Simulation summary

[r²SCAN+rVV10] Sr2Ta2O7(010) (Cmcm)/InGaAs2(001) (P-4m2) [zincblende (100)], fit 2: interfacial work of separation = 0.697 J/m^2, smallest cross-interface atomic separation = 2.27 angstrom, dipole-induced potential shift at the interface = -0.302 eV
[r²SCAN+rVV10] bilayer TaFe2Te3 (remark: this method failed a lab check: work of separation): work of adhesion = 0.338 J/m^2
[r²SCAN+rVV10] Cu(111) (Fm-3m)/TiN(100) (Fm-3m): interfacial work of separation = 1.80 J/m^2, smallest cross-interface atomic separation = 2.15 angstrom, contact potential across the interface = 2.15 eV
[r²SCAN+rVV10] I4/mmm HfH2(101) on P63/mmc PtSb(10-10): interfacial work of separation = 1.71 J/m^2, smallest cross-interface atomic separation = 2.51 angstrom, contact potential across the interface = -0.846 eV